First-principles data

Within r²SCAN, InBiOTe (space group Cmme) (at 1.5 GPa) is found to have a near-Fermi-level density of states (DOS, window half-width ≈ 0.2 eV) of 0.408 states/eV per atom.

Within r2SCAN+SOC, Ru6WTa (space group P4/mmm, #123) is found to have a near-Fermi-level density of states (DOS, window half-width ≈ 0.2 eV) of 1.018 states/eV per atom.

Sn3Rh5 (space group Cmmm, #65) was studied in r2SCAN+SOC, where its near-Fermi-level density of states (DOS, window half-width ≈ 0.2 eV) equals 0.535 states/eV per atom.

Mo8Ta (space group I4/mmm, #139) ([001], [100] shear strain component = +2.25%) was studied in optB88-vdW, where its near-Fermi-level density of states (DOS, window half-width ≈ 0.2 eV) equals 0.547 states/eV per atom.

WGe2 (space group I4/mmm) was studied in rSCAN, where its near-Fermi-level density of states (DOS, window half-width ≈ 0.2 eV) equals 0.214 states/eV per atom and its mean Fermi speed equals 4.608 10⁵ m/s.

Within SCAN, Hf2IrAl3 (space group R-3m) is found to have a near-Fermi-level density of states (DOS, window half-width ≈ 0.2 eV) of 0.541 states/eV per atom.

AgPtHf4 (space group P4/mmm, #123) was studied in GGA-PBEsol, where its near-Fermi-level density of states (DOS, window half-width ≈ 0.2 eV) equals 0.519 states/eV per atom, its Hill shear modulus equals 59.90 GPa, its Hill-averaged Young's modulus equals 157.6 GPa, its C11 equals 223.1 GPa, its C12 equals 95.75 GPa and its C13 equals 120.6 GPa.

Within r²SCAN, InTi7 (space group Fm-3m, #225) (remark: doubtful: the average over energy may be far from the value at the Fermi level itself, and can even change the other way) is found to have a near-Fermi-level density of states (DOS, window half-width ≈ 0.2 eV) of 1.348 states/eV per atom.

CuAuRhY (space group Pmmm, #47) was studied in HSE, where its near-Fermi-level density of states (DOS, window half-width ≈ 0.2 eV) equals 0.092 states/eV per atom.

Within HSE, Ru2BaBGe2 (space group P4/mmm, #123) is found to have a near-Fermi-level density of states (DOS, window half-width ≈ 0.2 eV) of 0.242 states/eV per atom.

Rh2TiNb3 (space group P4mm, #99) was studied in MS-B86bl, where its near-Fermi-level density of states (DOS, window half-width ≈ 0.2 eV) equals 0.892 states/eV per atom.

Within r²SCAN, ordered Ba0.5Sr0.25Ca0.25 (space group F-43m, #216) is found to have a near-Fermi-level density of states (DOS, window half-width ≈ 0.2 eV) of 1.369 states/eV per atom, a polarization-averaged intraband plasma energy of 1.601 eV and an orientation-averaged ρλ product of 55.89 10⁻¹⁶ Ω m².